Simulation summary

zinc-blende Si₀.₅Ge₀.₅, nearest-neighbor Hᵢ–V_Si pair, an ordered alloy, charge -2, spin 1/2, about Cs symmetry, nucleus: Si with 4 Ge at 2.40 Å, 6.19 Å from the atom with the most spin, mean of 2 alike / PBEsol on HSE06 geometries / local spin population from Voronoi analysis: 0.009 electrons
amorphous In-Ga-Zn-O (In:Ga:Zn = 2:2:1), O atom (bonded to 2 In and 1 Zn; 2.53 Å from the defect) at interstitial H (charge -1; as H on metal; nearest metals In at 1.9 Å, In at 2.0 Å, In at 2.2 Å, Zn at 2.9 Å and Ga at 3.2 Å) / HSE06 on r²SCAN geometries (remark: such values missed their lab check; a learned potential made the glass; usually not the lowest form at this charge) / nuclear quadrupole coupling constant C_Q of ¹⁷O: 5.56 MHz
the reaction SiN(CH3)2* + H* → HN(CH3)2* + Si* on Si-terminated Mo3Si(110) / rev-vdW-DF2 (remark: not checked against measurements) / reaction energy relative to isolated adsorbed species, without coadsorbate interactions: -0.31 eV
interstitially incorporated Cu in amorphous MgAl₂O₄, q = 0, cell-to-cell mean / DD-PBE0 on r²SCAN geometries (remark: not checked against measurements; a learned potential made the glass; charge or spin leaves the guest in some cells; an electronic state is unsure) / activation barrier for moving 10 Å from the ground-state site: 1.89 eV
gas-phase dissociative ionization e⁻ + IrCp(CO)(N2) → Ir(CO)(N2) + Cp⁺ + 2 e⁻ / B2GP-PLYP-D3(BJ)//ωB97X-D3(BJ) (remark: not checked against measurements) / thermodynamic threshold energy at 0 K: 11.90 eV
amorphous In-Zn oxide (In:Zn = 1:2), O atom (bonded to 2 In and 2 Zn; 3.41 Å from the defect) at an O vacancy holding two H (charge +2; as one H on metal and a hydroxyl; the missing O was bonded to 2 In and 2 Zn; nearest metals Zn at 1.9 Å, In at 2.0 Å, In at 2.3 Å, Zn at 3.0 Å and Zn at 3.5 Å) / r2SCAN (remark: not checked against measurements; a learned potential made the glass; without the cell's charged background, about 0.2 eV higher per unit of positive charge; with the core hole its sign may differ) / initial-state O 1s core-level shift (CLS) from the mean O binding energy in the defect-free film: -0.40 eV / initial-state ΔBE(O 1s) vs. the same atom without the defect: -0.10 eV
one Ag atom on free-standing monolayer 1H-WS2 with two neighbouring S vacancies in the upper face / rev-vdW-DF2 on r²SCAN+rVV10 geometries (remark: not checked against measurements) / Eb(top→bottom) through the sheet, referenced to the landing site: 5.95 eV / bottom-to-top penetration barrier (Eb) from the as-landed adsorbed state: 4.58 eV
an isolated pair of neutral Re and Pb atoms, lowest electronic state found, relative to the separate atoms / scalar-relativistic Hartree-Fock (remark: not checked against measurements; lacks spin-orbit coupling, which matters here) / two-body interaction energy at 1.2 Å separation: 155.0 eV / two-body interaction energy at 1.3 Å separation: 104.6 eV / two-body interaction energy at 1.4 Å separation: 71.65 eV / two-body interaction energy at 1.5 Å separation: 49.31 eV / two-body interaction energy at 1.6 Å separation: 33.57 eV / two-body interaction energy at 1.8 Å separation: 15.28 eV
breakup of the free negative ion BCl₂(NCO)⁻ into BCl(NCO) and Cl⁻ fragments / ωB97M-V//ωB97X-D3(BJ) (remark: not checked against measurements) / fragmentation energy at 0 K: 2.02 eV
amorphous In-Ga-Zn-O (In:Ga:Zn = 2:1:3), Zn atom (bonded to 4 O; 2.70 Å from the defect) at interstitial H (charge -1; as a hydroxyl; nearest metals Ga at 2.4 Å, Zn at 2.5 Å, Zn at 2.5 Å, In at 2.5 Å and Zn at 2.6 Å) / LAK on r²SCAN geometries (remark: such values missed their lab check; a learned potential made the glass; it may ionize in a larger cell; metals trap two of the electrons, and in HSE06 such forms are almost never as stable as charge +1; includes a lasting rearrangement of the glass) / zinc-67 quadrupolar coupling C_Q: 19.7 MHz
gas-phase reaction Ru(EtCp)(dmpd) + Si(OH)(NH2)3 → Ru(OSi(NH2)3)(dmpd) + EtCpH, second reactant: a molecular model of a silanol on nitride; surface modeled: silicon nitride; EtCpH: 1-ethylcyclopentadiene, dmpd: 2,4-dimethylpentadienyl / r²SCAN-D4//ωB97X-D3(BJ) (remark: not checked against measurements; the new group bends back onto the metal, which a surface may not allow) / H(products) − H(reactants) at 298 K: 143.7 kJ mol⁻¹
halite-structured GaN with a cation-site Zn occupancy of 2.08% and an anion-site O occupancy of 2.08%, zero external stress, random alloy modelled by one Ga₄₇ZnN₄₇O SQS / r²SCAN+rVV10 / average Bader charge per Ga atom: 1.77 e / average Bader charge per Zn atom: 1.22 e / average Bader charge per N atom: -1.76 e / average Bader charge per O atom: -1.40 e
gas-phase dissociation Se(OEt)⁺ → Se + OEt⁺ (rearranged) / ωB97M-V//ωB97X-D3(BJ) (remark: not checked against measurements) / fragmentation energy at 0 K: 0.06 eV
rocksalt MgO with 1 Mg replaced by Be in a supercell of 16 formula units, film of Cm symmetry, (111) orientation, epitaxially clamped to TiN / r²SCAN+rVV10 (remark: not checked against measurements) / avg. bond distance for Mg: 2.100 Å / length of the shortest bond to any magnesium atom: 2.026 Å / effective coordination number of Mg: 5.9 / largest Mg displacement magnitude u_max from ideal positions: 0.10 Å / avg. bond distance for Be: 1.657 Å / length of the shortest bond to any beryllium atom: 1.652 Å
the gas-phase dissociative electron attachment e⁻ + Hdmap → (CH3)2NCH2C(CH3)OH⁻ + H, parent molecule: 1-dimethylamino-2-propanol / r²SCAN-D4//ωB97X-D3(BJ) (remark: not checked against measurements) / thermodynamic threshold energy at 0 K: 3.83 eV
the gas-phase ion-pair formation e⁻ + BBr3(py) → BBr2(py)⁺ + Br⁻ + e⁻, py: pyridine / r²SCAN-D4//ωB97X-D3(BJ) (remark: not checked against measurements) / thermodynamic threshold energy at 0 K: 5.73 eV
amorphous In-Ga oxide (In:Ga = 1:5), In atom (bonded to 6 O; 2.57 Å from the defect) at interstitial H (charge -1; as a hydroxyl; nearest metals Ga at 2.5 Å, In at 2.6 Å, Ga at 2.7 Å, Ga at 3.0 Å and Ga at 3.1 Å) / HSE06 on r²SCAN geometries (remark: such values missed their lab check, which had only other elements; a learned potential made the glass; metals trap two of the electrons, and in HSE06 such forms are almost never as stable as charge +1) / ¹¹⁵In quadrupole coupling C_Q (eQV_zz/h): 57 MHz
bare W(110), HfI4 adsorbed on a full inhibitor layer of bis(dimethylamino)dimethylsilane (bound by SiMe2(NMe2)2 → SiC4H12N* + C2H6N*; 1.3 per nm²), less one molecule per cell,, 1.48 nm² cell / r²SCAN+rVV10 (remark: not checked against measurements) / adsorption energy for molecular (undissociated) adsorption, negative if favourable: -4.54 eV
T-phase (P4mm) BaTiO₃ (001) layer between two grounded Pt (001) contacts, 25 cation planes thick, ending in TiO2, fcc Pt strained to fit the film, abrupt single-domain model / RPBE on r²SCAN+rVV10 geometries (remark: the same calculation in r2SCAN+rVV10 missed its lab check; carriers spilled into the film in r2SCAN+rVV10, so barriers and fields reflect a pinned band edge, not the interface; includes any change in the interface's bonding) / ΔΦB for electrons (P away from electrode − P toward electrode): 0.52 eV
decomposition of surface-bound HCOO to surface-bound HCO and oxygen adatom on Mo(110) / harmonic transition-state theory on optB88-vdW//rev-vdW-DF2 (remark: the same calculation in rev-vdW-DF2 missed its lab check on barriers) / log10 of the rate constant of the forward reaction in s⁻¹ at 200 °C: 11.4 / log10 of the rate constant of the forward reaction in s⁻¹ at 300 °C: 11.7 / log10 of the rate constant of the forward reaction in s⁻¹ at 400 °C: 12.0 / base-10 logarithm of the per-site reverse rate constant in s⁻¹ at 300 °C and unit coverages: -2.1
V_O + 2 F near the amorphous SiO₂/amorphous InGaZnO₄ interface, model 2, distance from interface 2 into the amorphous SiO₂: 0.5 Å / HISS (remark: one site in one model; includes a wider rearrangement of the stack; not checked against measurements) / ΔE_pass relative to F₂ molecules, EF at mid-gap of a-InGaZnO₄ (negative = exothermic): -6.38 eV / passivation energy from 2 HF with H₂ as by-product, negative when exothermic, Fermi level mid-gap in amorphous InGaZnO₄: -0.30 eV
gas-phase reaction Cu(thd)2 + HF → CuF(thd) + Hthd, thd: 2,2,6,6-tetramethyl-3,5-heptanedionato / transition-state theory on r²SCAN-D4//ωB97M-V (remark: not checked against measurements; the saddle lies below the separated products; the barrier from the reactants' complex may be much higher) / log10 of the effective first-order rate constant in s⁻¹ for 100 Pa of coreactant at 200 °C: 2.2 / log10 of the effective first-order rate constant in s⁻¹ for 100 Pa of coreactant at 300 °C: 2.6 / log10 of the effective first-order rate constant in s⁻¹ for 100 Pa of coreactant at 400 °C: 2.7
amorphous In-Ga-Zn-O (In:Ga:Zn = 2:1:1), O atom (neighbours Zn at 1.96 Å (which has 4 O), Zn at 1.99 Å (4 O), In at 2.15 Å (6 O), In at 2.16 Å (6 O)), lower-energy rearrangement of defect-free quenched sample 4, with a broadening of 1 eV, photon energies calibrated to the peak measured for ZnO / r²SCAN with a full core hole (remark: not checked against measurements; a learned potential made the glass) / O K-edge σ_abs at peak 1 of 4: 0.93 Mb / absolute height of the 2nd of 4 peaks in the oxygen K-edge absorption spectrum: 0.93 Mb / oxygen K-edge X-ray absorption cross section at peak 3 of 4: 0.82 Mb / cross section at the 4th of 4 maxima in the O K-edge XANES: 0.33 Mb
amorphous SiO2 with 4.1 OH per nm², C atom (in a molecule with no bond to the surface; bonded to 3 H and C; 3.2 Å above the adsorbate-free surface's top heavy atom; one of 2 alike) of intact adsorbed GaEt3, coverage 0.69 per nm² / PBEsol ΔSCF on r²SCAN+rVV10 geometries (remark: its lab check passed, but had no case like this; one small patch, and a learned potential made the glass; the surface is metastable, as it has a lower form) / C 1s XPS binding energy referred to the vacuum level of the surface before adsorption and calibrated to a single measured peak: 289.27 eV
rock-salt ScSb [Fm-3m], r2SCAN structure / PBEsol (remark: without dispersion, so weakly bound layers or chains may lie too far apart) / Fermi velocity averaged over the Fermi surface: 6.78 ×10⁵ m/s
gaseous MoEtCl4, name: tetrachloro(ethyl)molybdenum / ωB97M-V//ωB97X-D3(BJ) (remark: not checked against measurements) / first vertical ionization energy: 8.93 eV / ionization energy (adiabatic, cation rearranged): 7.71 eV / VEA: 3.29 eV / adiabatic electron affinity (EA_a): 3.79 eV / vertical detachment energy of the anion: 3.97 eV
Si substituting for Mo at the coincidence interface of tetragonal MoSi2(110) with TiN(001), one antisite atom per 1.06 nm², matched at 6:12 surface cells, rotated by 1.7°, TiN strained by 2.7% and -3.8% / RPBE (remark: not checked against measurements; an idealized interface, with no sites tried inside the TiN) / E_seg at the most stable segregation site, relative to a substitutional site in bulk MoSi₂ (negative if bound): -3.39 eV
gas-phase dissociative ionization e⁻ + Si(OMe)3(OiPr) → Si(OMe)2(OiPr)⁺ + OCH3 + 2 e⁻ / ωB97M-V//ωB97X-D3(BJ) (remark: not checked against measurements) / thermodynamic threshold energy at 0 K: 11.15 eV
CsCl-type RhAl(110) with one surface Al vacancy per cell, surface area per cell: 100 Å² / r2SCAN (remark: not checked against measurements; a wider cell would probably scatter more) / k∥-conserving fraction of electron reflection: 0.85 / electron band-switching probability on reflection: 0.11
substitutional O on the N site (O_N) in freestanding monolayer h-BN / HSE06 (remark: not checked against measurements) / formation energy when neutral (from O2 gas and N2 gas): 1.54 eV
gaseous Hf(NMe2)2(OMe), name: bis(dimethylamido)(methoxo)hafnium / r²SCAN-D4//ωB97X-D3(BJ) (remark: not checked against measurements) / first vertical ionization energy: 5.79 eV / IE_ad: 5.48 eV / VEA: 0.06 eV / adiabatic electron affinity (EA_a): 0.08 eV / vertical detachment energy of the anion: 0.24 eV
O-site F dopant in amorphous InGaZnO (In/Ga/Zn = 1/1/4), O site whose first shell was Zn (1.91, 1.95, 1.96 Å) and In (2.18 Å), electron chemical potential at the CBM, atomic chemical potentials set by ½F₂ and ½O₂ / HSE06 (remark: a learned potential made the glass; not checked against measurements; one site in one model; includes a lasting rearrangement of the glass) / energy required to form the defect in charge state -1: 1.11 eV